| Formula | Case | Method | Remark | Result |
|---|---|---|---|---|
| amorphous Al2O3 with 7.2 OH per nm² | reaction O-H* + HfCpCl3 → O-Hf(C5H5)Cl2* + HCl (HfCpCl3 = trichloro(cyclopentadienyl)hafnium), 1.11 nm² cell | optB88-vdW//r2SCAN+rVV10 | r2SCAN+rVV10 missed its lab check on barriers; a higher saddle may lie on the way; a lower path may exist; one patch of a glass that a learned potential made; other bonds change too; the slab has a lower form | transition-state level, with the zero of energy at the separated reactants -0.98 eV |
| gas-phase reaction Hf(OMe)3(OEt) → Hf(OMe)3 + OEt | - | a collision-limit estimate on ωB97M(2)//PBE0-D3(BJ) | not checked against measurements | log₁₀ of the upper-bound high-pressure-limit rate coefficient in s⁻¹ at 200 °C -32.7; log₁₀ of the upper-bound high-pressure-limit rate coefficient in s⁻¹ at 300 °C -23.2; log₁₀ of the upper-bound high-pressure-limit rate coefficient in s⁻¹ at 400 °C -16.5 |
| 3C-SiC crystal (F-43m) with 1.5×10²¹ arsenic atoms per cubic centimeter incorporated on 3.12% of its silicon sites | periodic charge-neutral doping, pristine r2SCAN lattice constants, SOC not included | r2SCAN | the same calculation in HSE06 missed its lab check | EF − E_VBM 2.347 eV; electron Drude effective mass 0.376 mₑ; Drude plasma frequency 2.36 eV |
| InGaZnO4 in the amorphous phase | Ga atom (bonded to 4 O at 1.83 to 1.89 Å), quenched, defect-free, sample ID 6 | r2SCAN | such values missed their lab check; a learned potential made the glass | ⁷¹Ga quadrupole coupling constant (C_Q) 15.8 MHz; ηQ 0.19 |
| gaseous Sn(OtBu)4⁻ | doublet, anion of: tetrakis(tert-butoxo)tin | ωB97X-D3(BJ) | - | shortest center-to-ligand Sn-O distance 2.012 Å; longest center-to-ligand Sn–O distance 2.106 Å; smallest ∠(O–Sn–O) 91 °; widest angle at tin between two Sn–O bonds 169 ° |
| Au adatom on free-standing O-doped 1H-MoTe2 monolayer (one upper-face Te replaced by O) | - | RPBE on r2SCAN+rVV10 geometries | the same calculation in r2SCAN+rVV10 missed its lab check | transition-state energy relative to the isolated atom, for passage through the sheet 1.36 eV; transition-state energy of through-layer migration, adatom on the pristine layer as reference 2.01 eV |
| amorphous In-Ga mixed oxide with a molar In-to-Ga ratio of 1:2 | Ga atom (bonded to 4 O; 2.46 Å from the defect) at interstitial H (charge +1; as a hydroxyl; nearest metals Ga at 2.4 Å, Ga at 2.5 Å, In at 2.6 Å, In at 2.9 Å and In at 3.1 Å) | LAK on r2SCAN geometries | such values missed their lab check; a learned potential made the glass | ⁷¹Ga quadrupole coupling constant (C_Q) 8.0 MHz |
| reaction Ru(tmm)* → Ru(CH2C(CH)CH2)* + H* on Ru(10-15) | tmm: trimethylenemethane | rev-vdW-DF2 | this method missed its lab check | forward barrier Ea,fwd, referenced to the adsorbed reactant 0.62 eV |
| gas-phase ion-pair formation e⁻ + HfF4(PMe3) → HfF4⁻ + PMe3⁺ + e⁻ | - | ωB97M-V//ωB97X-D3(BJ) | not checked against measurements | thermodynamic threshold (T = 0 K) 8.31 eV |
| gas-phase ion-pair formation e⁻ + Ru(MeCp) → Ru⁺ + MeCp⁻ + e⁻ | - | B2GP-PLYP-D3(BJ)//ωB97X-D3(BJ) | not checked against measurements; an atom's spin-orbit lowering may be too small | thermodynamic threshold (T = 0 K) 8.91 eV |
| the reaction CNH2* → CNH* + H* on Al/Ir-terminated IrAl(110) | - | r2SCAN+rVV10//rev-vdW-DF2 | the same calculation in rev-vdW-DF2 missed its lab check | forward barrier Ea,fwd, referenced to the adsorbed reactant 1.34 eV |
| antipolar orthorhombic (Pbca) ZrO2 with Gd on 3.12% of the cation sites, Sc on 3.12% of the cation sites and compensating vacancies on 1.56% of the O sites | stress-free, one quasi-random Zr30GdScO63 cell | r2SCAN+rVV10 | - | volume per cation site 33.85 Å³ |
| amorphous Ga2O3 | Ga atom (bonded to 5 O; to 4 O without the defect; 3.53 Å from the defect) at an O vacancy (charge +2; the missing O was bonded to 3 Ga; nearest metals Ga at 2.6 Å, Ga at 2.8 Å, Ga at 2.8 Å, Ga at 3.0 Å and Ga at 3.2 Å) | r2SCAN | such values missed their lab check; a learned potential made the glass | ⁷¹Ga quadrupole coupling constant (C_Q) 14.3 MHz; ηQ 0.43 |
| elementary step SiClOH* → OH* + SiCl* on the Ru/Si-terminated (110) surface of RuSi in the CsCl structure type | - | harmonic transition-state theory on r2SCAN+rVV10//rev-vdW-DF2 | the same calculation in rev-vdW-DF2 missed its lab check on barriers | log10 of the forward rate coefficient in s⁻¹ at 200 °C -1.9; log10 of the forward rate coefficient in s⁻¹ at 300 °C 0.5; log10 of the forward rate coefficient in s⁻¹ at 400 °C 2.3; log10(k_rev/s⁻¹) at 300 °C, per site at unit coverages 7.7 |
| gas-phase ion-pair formation e⁻ + GeMe(NH2)2 → Ge(NH2)2⁺ + CH3⁻ + e⁻ | - | B2GP-PLYP-D3(BJ)//ωB97X-D3(BJ) | not checked against measurements | thermodynamic threshold (T = 0 K) 9.68 eV |
| Ruddlesden-Popper Sr2TiO4 with 2 La for Sr and 2 Na for Sr in 4 formula units | lowest arrangement found, stress-free, space group Cmm2, the ideal Ruddlesden-Popper cell's axes a ≤ b | r2SCAN+rVV10 | not checked against measurements; the cell is polar, so this may be a frozen ferroelectric's response; includes local shifts around the defects | ionic dipole moment per unit volume from formal charges 6.5 μC/cm² |